Computed values

r²SCAN+U run on monoclinic manganese indium fluoride (MnIn₂F₈) (space group #12), at T = 300 K finished: lattice thermal conductivity within one 100 nm grain (a) = 2.8 W/(m K), lattice thermal conductivity within one 100 nm grain (b) = 2.2 W/(m K), lattice thermal conductivity within one 100 nm grain (c) = 1.8 W/(m K)
r²SCAN+rVV10 run on monoclinic Ba₂SnSe₂S₂ (space group #11), at T = 300 K finished: lattice thermal conductivity within one 100 nm grain (a) = 0.53 W/(m K), lattice thermal conductivity within one 100 nm grain (b) = 0.57 W/(m K), lattice thermal conductivity within one 100 nm grain (c) = 0.64 W/(m K)
DFT-r2SCAN run on hexagonal La₂Si₃O₉ (space group #176), at T = 600 K finished: lattice thermal conductivity within one 100 nm grain (a) = 1.6 W/(m K), lattice thermal conductivity within one 100 nm grain (b) = 1.6 W/(m K), lattice thermal conductivity within one 100 nm grain (c) = 1.5 W/(m K)
DFT-r2SCAN run on BaAl2Sb2O7 (space group R32), at 600 K finished: lattice thermal conductivity within one 100 nm grain (a) = 1.4 W/(m K), lattice thermal conductivity within one 100 nm grain (b) = 1.4 W/(m K), lattice thermal conductivity within one 100 nm grain (c) = 1.0 W/(m K)
r²SCAN+U run on NiIr2F9 (space group P321), at 300 K finished: lattice thermal conductivity within one 100 nm grain (a) = 2.7 W/(m K), lattice thermal conductivity within one 100 nm grain (b) = 2.7 W/(m K), lattice thermal conductivity within one 100 nm grain (c) = 3.7 W/(m K)
DFT-r2SCAN run on CaRh2O4 (space group Pnma), at 600 K finished: lattice thermal conductivity within one 100 nm grain (a) = 2.8 W/(m K), lattice thermal conductivity within one 100 nm grain (b) = 8.2 W/(m K), lattice thermal conductivity within one 100 nm grain (c) = 3.6 W/(m K)
DFT-r2SCAN run on monoclinic samarium tin fluoride (SmSnF₇) (space group #14), at T = 300 K finished: lattice thermal conductivity within one 100 nm grain (a) = 1.6 W/(m K), lattice thermal conductivity within one 100 nm grain (b) = 1.8 W/(m K), lattice thermal conductivity within one 100 nm grain (c) = 1.8 W/(m K)
r²SCAN+rVV10 run on 4H-PbI₂, at T = 300 K finished: lattice thermal conductivity within one 100 nm grain (a) = 0.70 W/(m K), lattice thermal conductivity within one 100 nm grain (b) = 0.70 W/(m K), lattice thermal conductivity within one 100 nm grain (c) = 0.29 W/(m K)
r²SCAN+U run on orthorhombic GeVO₄ (space group #65), at T = 300 K finished: lattice thermal conductivity within one 100 nm grain (a) = 13 W/(m K), lattice thermal conductivity within one 100 nm grain (b) = 17 W/(m K), lattice thermal conductivity within one 100 nm grain (c) = 23 W/(m K)
r²SCAN+U run on high-pressure (VO)₂P₂O₇, at T = 600 K finished: lattice thermal conductivity within one 100 nm grain (a) = 3.2 W/(m K), lattice thermal conductivity within one 100 nm grain (b) = 3.0 W/(m K), lattice thermal conductivity within one 100 nm grain (c) = 2.8 W/(m K)
r²SCAN+rVV10 run on monoclinic Sr₆TeSe₂S₃ (space group #12), at T = 600 K finished: lattice thermal conductivity within one 100 nm grain (a) = 1.6 W/(m K), lattice thermal conductivity within one 100 nm grain (b) = 1.9 W/(m K), lattice thermal conductivity within one 100 nm grain (c) = 1.7 W/(m K)
DFT-r2SCAN run on La2MgRuO6 (space group R-3), at 300 K finished: lattice thermal conductivity within one 100 nm grain (a) = 2.1 W/(m K), lattice thermal conductivity within one 100 nm grain (b) = 2.1 W/(m K), lattice thermal conductivity within one 100 nm grain (c) = 2.6 W/(m K)
r²SCAN+rVV10 run on rhombohedral copper platinum oxide (CuPt₃O₈) (space group #166), at T = 300 K (remark: metallic, and in good metals electrons carry most of the heat; the lattice part leaves out scattering by electrons, so may be too high) finished: lattice thermal conductivity within one 100 nm grain (a) = 28 W/(m K), lattice thermal conductivity within one 100 nm grain (b) = 28 W/(m K), lattice thermal conductivity within one 100 nm grain (c) = 1.9 W/(m K)
DFT-r2SCAN run on Mg(IO3)2 (space group P21), at 300 K finished: lattice thermal conductivity within one 100 nm grain (a) = 2.2 W/(m K), lattice thermal conductivity within one 100 nm grain (b) = 1.2 W/(m K), lattice thermal conductivity within one 100 nm grain (c) = 2.1 W/(m K)
DFT-r2SCAN run on orthorhombic silver copper vanadium oxide (AgCuVO₄) (space group #62), at T = 300 K finished: lattice thermal conductivity within one 100 nm grain (a) = 1.5 W/(m K), lattice thermal conductivity within one 100 nm grain (b) = 1.7 W/(m K), lattice thermal conductivity within one 100 nm grain (c) = 1.3 W/(m K)
r²SCAN+U run on InGa2MoO6 (space group C2/c), at 300 K finished: lattice thermal conductivity within one 100 nm grain (a) = 6.9 W/(m K), lattice thermal conductivity within one 100 nm grain (b) = 8.6 W/(m K), lattice thermal conductivity within one 100 nm grain (c) = 11 W/(m K)
DFT-r2SCAN run on orthorhombic SmPS (space group #62), at T = 600 K finished: lattice thermal conductivity within one 100 nm grain (a) = 2.5 W/(m K), lattice thermal conductivity within one 100 nm grain (b) = 3.3 W/(m K), lattice thermal conductivity within one 100 nm grain (c) = 1.2 W/(m K)
r²SCAN+rVV10 run on orthorhombic barium tin antimonide (Ba₂SnSb₂) (space group #36), at T = 600 K finished: lattice thermal conductivity within one 100 nm grain (a) = 0.76 W/(m K), lattice thermal conductivity within one 100 nm grain (b) = 0.41 W/(m K), lattice thermal conductivity within one 100 nm grain (c) = 0.41 W/(m K)
r²SCAN+U run on CrSnIrO6 (space group P42nm), at 300 K finished: lattice thermal conductivity within one 100 nm grain (a) = 14 W/(m K), lattice thermal conductivity within one 100 nm grain (b) = 14 W/(m K), lattice thermal conductivity within one 100 nm grain (c) = 14 W/(m K)
r²SCAN+rVV10 run on hexagonal aluminum selenide (AlSe) (space group #186), at T = 300 K finished: lattice thermal conductivity within one 100 nm grain (a) = 16 W/(m K), lattice thermal conductivity within one 100 nm grain (b) = 16 W/(m K), lattice thermal conductivity within one 100 nm grain (c) = 0.70 W/(m K)
r²SCAN+U run on monoclinic Na₃Co₂SbO₆ (space group #12), at T = 600 K finished: lattice thermal conductivity within one 100 nm grain (a) = 3.5 W/(m K), lattice thermal conductivity within one 100 nm grain (b) = 3.4 W/(m K), lattice thermal conductivity within one 100 nm grain (c) = 2.2 W/(m K)
r²SCAN+rVV10 run on orthorhombic technetium chloride (TcCl₄) (space group #61), at T = 300 K finished: lattice thermal conductivity within one 100 nm grain (a) = 1.5 W/(m K), lattice thermal conductivity within one 100 nm grain (b) = 0.51 W/(m K), lattice thermal conductivity within one 100 nm grain (c) = 0.42 W/(m K)
DFT-r2SCAN run on hexagonal cerium manganese gallium sulfide (Ce₃MnGaS₇) (space group #173), at T = 600 K finished: lattice thermal conductivity within one 100 nm grain (a) = 0.74 W/(m K), lattice thermal conductivity within one 100 nm grain (b) = 0.74 W/(m K), lattice thermal conductivity within one 100 nm grain (c) = 1.0 W/(m K)
DFT-r2SCAN run on trigonal BaPtTeO₆ (space group #149), at T = 600 K finished: lattice thermal conductivity within one 100 nm grain (a) = 4.1 W/(m K), lattice thermal conductivity within one 100 nm grain (b) = 4.1 W/(m K), lattice thermal conductivity within one 100 nm grain (c) = 1.6 W/(m K)
r²SCAN+rVV10 run on BaCu2SnSe4 (space group Ama2), at 300 K finished: lattice thermal conductivity within one 100 nm grain (a) = 0.97 W/(m K), lattice thermal conductivity within one 100 nm grain (b) = 0.76 W/(m K), lattice thermal conductivity within one 100 nm grain (c) = 0.92 W/(m K)
r²SCAN+rVV10 run on monoclinic MnGeS₃ (space group #14), at T = 300 K finished: lattice thermal conductivity within one 100 nm grain (a) = 0.50 W/(m K), lattice thermal conductivity within one 100 nm grain (b) = 0.75 W/(m K), lattice thermal conductivity within one 100 nm grain (c) = 2.9 W/(m K)
r²SCAN+U run on rhombohedral cobalt platinum fluoride (CoPtF₆) (space group #148), at T = 600 K finished: lattice thermal conductivity within one 100 nm grain (a) = 3.2 W/(m K), lattice thermal conductivity within one 100 nm grain (b) = 3.2 W/(m K), lattice thermal conductivity within one 100 nm grain (c) = 4.3 W/(m K)
DFT-r2SCAN run on rhombohedral magnesium chromium vanadium sulfide (Mg₂Cr₃VS₈) (space group #166), at T = 600 K finished: lattice thermal conductivity within one 100 nm grain (a) = 2.4 W/(m K), lattice thermal conductivity within one 100 nm grain (b) = 2.4 W/(m K), lattice thermal conductivity within one 100 nm grain (c) = 1.9 W/(m K)
DFT-r2SCAN run on tetragonal platinum scandium tantalum oxide (PtScTaO₆) (space group #102), at T = 600 K finished: lattice thermal conductivity within one 100 nm grain (a) = 4.8 W/(m K), lattice thermal conductivity within one 100 nm grain (b) = 4.8 W/(m K), lattice thermal conductivity within one 100 nm grain (c) = 4.3 W/(m K)
DFT-r2SCAN run on BiAsO4 (space group I41/a), at 300 K finished: lattice thermal conductivity within one 100 nm grain (a) = 2.4 W/(m K), lattice thermal conductivity within one 100 nm grain (b) = 2.4 W/(m K), lattice thermal conductivity within one 100 nm grain (c) = 1.7 W/(m K)
r²SCAN+U run on 2H-AgFeO2 (space group P63/mmc), at 300 K finished: lattice thermal conductivity within one 100 nm grain (a) = 12 W/(m K), lattice thermal conductivity within one 100 nm grain (b) = 12 W/(m K), lattice thermal conductivity within one 100 nm grain (c) = 14 W/(m K)
DFT-r2SCAN run on tetragonal calcium zinc bismuth nitride (Ca₂ZnBiN) (space group #123), at T = 300 K (remark: metallic, and in good metals electrons carry most of the heat; the lattice part leaves out scattering by electrons, so may be too high) finished: lattice thermal conductivity within one 100 nm grain (a) = 2.9 W/(m K), lattice thermal conductivity within one 100 nm grain (b) = 2.9 W/(m K), lattice thermal conductivity within one 100 nm grain (c) = 3.6 W/(m K)